[r2SCAN meta-GGA] RhPd6Ag (C2/m): average spin moment ms per Rh site including the moments it induces = 1.41 μB
[r2SCAN meta-GGA] Zr4MnCu3 (P4/mmm): reflectance at 450 nm = 41 %, reflectance at 550 nm = 47 %, reflectance at 633 nm = 51 %, reflectance at 650 nm = 52 %